DFT results

When orthorhombic Cl2OOs (Immm, No. 71) is calculated with LDA (remark: doubtful), the electronic DOS in a window of about ±0.4 eV centered on the Fermi energy is 0.245 states/eV per atom.
When a neutral vanadium-on-Ta antisite defect in cubic TaV4Zr (F-43m, No. 216) (24-site supercell, all Δμ = 0 relative to the elemental phases) is calculated with r²SCAN, the formation energy E_f is 0.80 eV.
When O-site N (site 1 of 3) in orthorhombic H2O5Sr3V2 (Immm, No. 71) (20% N substitution) is calculated with PBEsol+DMFT (remark: not the ground state), the largest local d moment surviving at long times in the paramagnet is 1.216 μB and the maximum short-time (τ = 0) d-shell moment is 1.931 μB.
When the (110) surface of TiAuZn2 (Fm-3m) (8.7 Å film) is calculated with r²SCAN, the mean distance to the closest neighbouring atom is 2.674 Å, the z_max − z_min of the slab's atomic positions is 7.606 Å and the minimum interatomic distance is 2.633 Å.
When a sheet of NiSe (R-3m) (4 layers) is calculated with r²SCAN, the electronic DOS in a window of about ±0.2 eV centered on the Fermi energy is 0.735 states/eV per atom.
When tetragonal ordered AlP0.4Sb0.6 (I-4m2, No. 119) is calculated with SevenNet-l3i5 (machine-learned potential), the enthalpy of formation is -0.31 eV/atom.
We ran SevenNet-0 (machine-learned potential) on trigonal LaO6SbSn (P-31m, No. 162) and found that its cell volume per atom is 14.9 Å³/atom.
When a neutral P-on-Sb antisite defect in monoclinic ordered Ga0.5Al0.5P0.5Sb0.5 (P2/m, No. 10) (32-site supercell, all Δμ = 0 relative to the elemental phases) is calculated with PBEsol, the formation energy E_f is -0.85 eV.
When the (11-20) surface of hexagonal AgAs2AuCa2 (P-6m2, No. 187) (film thickness 8.8 Å) is calculated with MS0, the conduction band minimum below the vacuum level is 3.49 eV.
When monoclinic ordered Zn0.25Cd0.25Hg0.5S0.75Se0.25 (Pm, No. 6) is calculated with PBEsol, the Voigt–Reuss–Hill shear modulus is 18.49 GPa, the E_VRH is 50.41 GPa, the Γ-point frequency of the computational cell's topmost phonon branch is 298.7 cm^-1, the energy relative to the composition-weighted average of Cd2Hg2S3Se and Zn2Hg2S3Se in their Pm forms is 3.672 meV atom⁻¹, the Poisson's ratio (Hill) is 0.363 and the polycrystalline longitudinal sound velocity is 3.659 km s⁻¹.
We ran r²SCAN on the (10-10) surface of hexagonal AuHf3Sb2Zr3 (P-62m, No. 189) (film thickness 20.0 Å) and found that its surface energy σ is 1.78 J/m2.
We ran PET-OMat-S (machine-learned potential) on a neutral Ni-on-Ti antisite defect in cubic GaNiPdTi (F-43m, No. 216) (32-site supercell, all Δμ = 0 relative to the elemental phases) and found that its formation energy E_f is 1.40 eV.
When the (110) surface of tetragonal Au3Y4Zn (P4/mmm, No. 123) (film thickness 12.6 Å) is calculated with r2SCAN+SOC, the electronic DOS in a window of about ±0.2 eV centered on the Fermi energy is 0.689 states/eV per atom.
When Se-site Ta (site 2 of 2) in γ-indium monoselenide (substituted fraction x = 1/14) is calculated with PBEsol+SOC, the net spin magnetization integrated over the cell is 0.936 μB, the maximum atom-resolved spin moment is 0.395 μB and the maximum absolute local orbital moment is 0.427 μB.
When tetragonal Ir9ScTi2 (P4/mmm, No. 123) is calculated with TM (remark: doubtful: it includes the strain energy of another functional's geometry), the enthalpy of formation is -0.65 eV/atom.
We ran HSE06 on a neutral In vacancy defect (site 1 of 3) in orthorhombic In5Sc3 (Cmmm, No. 65) (Sc-rich environment, 32 atoms per supercell) (remark: doubtful: it includes the strain energy of another functional's geometry) and found that its formation energy E_f is 0.21 eV.